{"formula": "monoclinic HfO2", "sg": "P21/c", "case": "Sn on Hf's site next to a vacancy of O, on the O site with 3 Hf neighbours at a mean 2.08 Å, net spin 0 μB at charge +2 and 1 μB at charge +1, in a metastable form at charge +1", "xc": "HISS", "remark": "one charge is never the lowest (negative U); such values missed their lab check", "emission bandwidth at 0 K for electron capture by a center of charge +2 [eV]": 0.49}